DFT results

1. clean TiN(100) surface, (benzene)(1,3-cyclohexadiene)ruthenium adsorbed on a full inhibitor layer of butanethiol (bound by BuSH → C4H9S* + ½ H2; 5.6 per nm²), less one molecule per cell,, 1.78 nm² surface unit cell: optB88-vdW//r2SCAN+rVV10 (remark: not checked against measurements; the reference layer relaxed to a lower form) energy change on adsorption of the intact molecule (negative if bound) -0.81 eV
2. bare Ru(0001), bis(cyclopentadienyl)ruthenium adsorbed on a full inhibitor layer of aniline (bound by aniline → C6H6N* + ½ H2; 1.9 per nm²), 1.57 nm² cell: optB88-vdW//r2SCAN+rVV10 (remark: not checked against measurements) energy change on adsorption of the intact molecule (negative if bound) -0.97 eV
3. amorphous SiO$_{2}$ film surface with an areal OH density of 4.1/nm², HfCl4 adsorbed on a full inhibitor layer of tris(dimethylamino)(methyl)silane (bound by SiMe(NMe2)3 + H* → SiC5H15N2* + C2H7N; 1.4 per nm²), 1.45 nm² surface unit cell: HSE06-D3(BJ)//r2SCAN+rVV10 (remark: not checked against measurements; one patch of a glass that a learned potential made; the slab has a lower form) energy change on adsorption of the intact molecule (negative if bound) -0.88 eV
4. bare copper(111), bis(ethylcyclopentadienyl)ruthenium adsorbed on a full inhibitor layer of benzenethiol (bound by PhSH → C6H5S* + ½ H2; 5.4 per nm²), less one molecule per cell,, 1.48 nm² surface unit cell: optB88-vdW//r2SCAN+rVV10 (remark: not checked against measurements) energy change on adsorption of the intact molecule (negative if bound) -0.75 eV
5. bare tungsten(110), butylsilane adsorbed, 1.13 nm² surface unit cell: optB88-vdW//r2SCAN+rVV10 (remark: not checked against measurements) energy change on adsorption of the intact molecule (negative if bound) -2.85 eV
6. bare TiSi$_{2}$(001) in the C54 phase, aniline adsorbed, 1.57 nm² surface unit cell: optB88-vdW//r2SCAN+rVV10 (remark: not checked against measurements; includes a rearrangement of the surface; the slab has a lower form) energy change on adsorption of the intact molecule (negative if bound) -1.71 eV
7. amorphous HfO2 with 6.7 OH per nm², MoCl5 adsorbed on a full inhibitor layer of aniline (bound by aniline + OH* → C6H6N* + H2O; 4.2 per nm²), 1.19 nm² cell: rev-vdW-DF2//r2SCAN+rVV10 (remark: not checked against measurements; one patch of a glass that a learned potential made; the adsorbed precursor is ionized, so this holds only at about one per cell) energy change on adsorption of the intact molecule (negative if bound) -0.76 eV
8. bare Mo(110), MoCl5 adsorbed on a full inhibitor layer of butanoic acid (bound by nPrCOOH → C4H7O* + O* + ½ H2; 3.9 per nm²), 1.54 nm² cell: rev-vdW-DF2//r2SCAN+rVV10 (remark: not checked against measurements; the adsorbed precursor is ionized, so this holds only at about one per cell) energy change on adsorption of the intact molecule (negative if bound) -1.00 eV
9. amorphous Al2O3 with 7.2 OH per nm², FC6H4NH2 adsorbed, 1.11 nm² cell: HSE06-D3(BJ)//r2SCAN+rVV10 (remark: not checked against measurements; one patch of a glass that a learned potential made; the slab has a lower form) energy change on adsorption of the intact molecule (negative if bound) -1.49 eV
10. a-Si$_{3}$N$_{4}$ surface bearing 4.3 NH$_{2}$ groups and 4.3 NH groups per nm², 1-octanethiol adsorbed, 2.33 nm² surface unit cell: optB88-vdW//r2SCAN+rVV10 (remark: not checked against measurements; one patch of a glass that a learned potential made; the slab has a lower form) energy change on adsorption of the intact molecule (negative if bound) -1.23 eV
11. bare cobalt(0001), bis(ethylcyclopentadienyl)ruthenium adsorbed on a full inhibitor layer of butanal (bound by butanal → C4H7O* + ½ H2; 6.1 per nm²), less one molecule per cell,, 1.47 nm² surface unit cell: r2SCAN+rVV10 (remark: not checked against measurements; the reference layer relaxed to a lower form) energy change on adsorption of the intact molecule (negative if bound) -0.43 eV